[r2SCAN] CrFe2Zn (Cmmm, no. 65): intensity reflection coefficient at 450 nm = 56 %, intensity reflection coefficient at 550 nm = 57 %, intensity reflection coefficient at 633 nm = 55 %, intensity reflection coefficient at 650 nm = 55 %
[r2SCAN] YAgZn4 (P6/mmm, no. 191): imaginary part of the dielectric constant due to interband transitions at 3 eV = 11, imaginary part of the dielectric constant due to interband transitions at 5 eV = 7.2
[r2SCAN] Zr2AgZn (P4/mmm, no. 123): DOS at EF = 0.81 per eV per atom
[r²SCAN + SOC] cristobalite-type BAsO4: electronic band gap at the r2SCAN+SOC level = 5.52 eV
[r2SCAN] Pd2Au5Zn5 (C2/m, no. 12): intensity reflection coefficient at 450 nm = 51 %, intensity reflection coefficient at 550 nm = 74 %, intensity reflection coefficient at 633 nm = 84 %, intensity reflection coefficient at 650 nm = 84 %
[r2SCAN] ScPtZn2 (Fm-3m, no. 225): G = 45.1 GPa, elastic modulus = 122 GPa, Poisson's coefficient ν = 0.36, mass per unit volume = 10.1 g/cm3, bulk modulus = 141 GPa, AU = 10
[r²SCAN+rVV10] K5LiAs2 (P63/mmc): NN Li–As separation = 2.41 Å, NN K–As separation = 3.32 Å, NN K–Li separation = 3.32 Å
[r2SCAN] CaPd7Bi2 (I4/mmm, no. 139): N(EF) with SOC = 0.24 per eV per atom
[r2SCAN] La5Nb2O12 (C2/m, no. 12): largest local spin moment inside an integration sphere = 0.20 μB
[r2SCAN] V6BC3 (P21/m, no. 11): atomic volume = 10.0 Å³ per atom
[r²SCAN+rVV10] ZnAlSn2As4 (I-42m): DOS at EF = 0.30 per eV per atom
[r2SCAN] Co3PdAl4 (P4/mmm, no. 123): imaginary part of the dielectric constant due to interband transitions at 0.5 eV = 59, imaginary part of the dielectric constant due to interband transitions at 0.75 eV = 28, imaginary part of the dielectric constant due to interband transitions at 1 eV = 20, imaginary part of the dielectric constant due to interband transitions at 1.25 eV = 17, imaginary part of the dielectric constant due to interband transitions at 1.5 eV = 14, imaginary part of the dielectric constant due to interband transitions at 2 eV = 13
[HSE06] ordered Rb0.5K1.5UTe3 (C2/m, no. 12): theoretical Eg (direct) = 1.93 eV
[r2SCAN] CaBiO2Br (P21/m): average electron effective mass = 0.99 m₀
[r2SCAN] SrNi2In3 (Cmcm, no. 63): magnitude of e²qQ/h at the Ni site = 5.85 MHz, highest Ni NQR frequency = 2.93 MHz
[r2SCAN] Ba3MoO6 (C2/m): 11 component of the elastic stiffness tensor in Voigt notation = 167 GPa, 12 component of the elastic stiffness tensor in Voigt notation = 52.4 GPa, 13 component of the elastic stiffness tensor in Voigt notation = 77.9 GPa, 22 component of the elastic stiffness tensor in Voigt notation = 144 GPa, 23 component of the elastic stiffness tensor in Voigt notation = 89.6 GPa, 33 component of the elastic stiffness tensor in Voigt notation = 145 GPa